Calculated properties

compound & space group & theory & remark & result \\
\hline
defect chalcopyrite cadmium indium selenide & I-4 & DFT-HSE06 & - & ε$_{inf}$ 6.41; refr. index 2.53; birefringence Δn 0.012; sub-bandgap reflectance 0.188; electronic dipole polarizability 30.7 Å³ per formula unit \\
KSbS$_{2}$ & C2/c & DFT-HSE06 & - & ε$_{inf}$ 5.13; refr. index 2.27; birefringence Δn 0.692; sub-bandgap reflectance 0.150; electronic dipole polarizability 15.9 Å³ per formula unit \\
Bi5Nb3O15 & Pnc2 & DFT-HSE06 & - & ε$_{inf}$ 5.25; refr. index 2.29; birefringence Δn 0.095; sub-bandgap reflectance 0.154; electronic dipole polarizability 45.3 Å³ per formula unit \\
ZnCd$_{2}$Se$_{3}$ & Imm2 & r2SCAN and r2SCAN+rVV10 & - & ε$_{inf}$ 6.52; ionic dielectric constant 3.29; refr. index 2.55; birefringence Δn 0.011; sub-bandgap reflectance 0.191; electronic dipole polarizability 24.4 Å³ per formula unit \\
LiCoPO4 & Pnma & DFT-HSE06 & - & ε$_{inf}$ 2.93; refr. index 1.71; birefringence Δn 0.011; sub-bandgap reflectance 0.069; electronic dipole polarizability 6.63 Å³ per formula unit \\
elpasolite ErNaRb$_{2}$F$_{6}$ & - & DFT-HSE06 & - & ε$_{inf}$ 2.01; refr. index 1.42; birefringence Δn 0.000; sub-bandgap reflectance 0.030; electronic dipole polarizability 10.2 Å³ per formula unit \\
FeGeSbO$_{6}$ & P4$_{2}$nm & DFT-HSE06 & - & ε$_{inf}$ 4.40; refr. index 2.10; birefringence Δn 0.123; sub-bandgap reflectance 0.126; electronic dipole polarizability 11.9 Å³ per formula unit \\
MgCaGe$_{2}$O$_{6}$ & C2/c & DFT-r2SCAN & - & ε$_{inf}$ 3.17; ionic dielectric constant 5.98; refr. index 1.78; birefringence Δn 0.044; sub-bandgap reflectance 0.079; electronic dipole polarizability 12.3 Å³ per formula unit \\
Bi$_2$MgSnO$_6$ & R3 & DFT-r2SCAN & - & ε$_{inf}$ 5.12; ionic dielectric constant 29.3; refr. index 2.26; birefringence Δn 0.058; sub-bandgap reflectance 0.150; electronic dipole polarizability 18.4 Å³ per formula unit \\
La4RhO7 & C2/m & PBEsol+U & - & ε$_{inf}$ 5.67; ionic dielectric constant 19.8; refr. index 2.38; birefringence Δn 0.224; sub-bandgap reflectance 0.167; electronic dipole polarizability 26.4 Å³ per formula unit \\
OsNa$_{3}$H$_{7}$ & P4$_{2}$/mnm & DFT-HSE06 & - & ε$_{inf}$ 3.08; refr. index 1.76; birefringence Δn 0.014; sub-bandgap reflectance 0.075; electronic dipole polarizability 11.6 Å³ per formula unit \\
Dy$_3$CuSiS$_7$ & P6$_3$ & DFT-r2SCAN & - & ε$_{inf}$ 6.90; ionic dielectric constant 8.28; refr. index 2.63; birefringence Δn 0.060; sub-bandgap reflectance 0.201; electronic dipole polarizability 37.9 Å³ per formula unit \\
HfCaTeO$_{6}$ & P-31c & DFT-HSE06 & - & ε$_{inf}$ 3.32; refr. index 1.82; birefringence Δn 0.206; sub-bandgap reflectance 0.085; electronic dipole polarizability 12.7 Å³ per formula unit \\
La$_{2}$NCl$_{3}$ & Ibam & DFT-r2SCAN & - & ε$_{inf}$ 4.08; refr. index 2.02; birefringence Δn 0.101; sub-bandgap reflectance 0.114; electronic dipole polarizability 17.9 Å³ per formula unit; frequency of the highest polar LO mode 549 1/cm \\
BeSnAsP & I212121 & DFT-HSE06 & - & ε$_{inf}$ 10.2; refr. index 3.19; birefringence Δn 0.099; sub-bandgap reflectance 0.273; electronic dipole polarizability 15.1 Å³ per formula unit \\
InAgSrF$_{6}$ & P4$_{2}$nm & DFT-r2SCAN & has imaginary modes & ε$_{inf}$ 2.25; ionic dielectric constant 5.43; refr. index 1.50; birefringence Δn 0.029; sub-bandgap reflectance 0.040; electronic dipole polarizability 10.8 Å³ per formula unit \\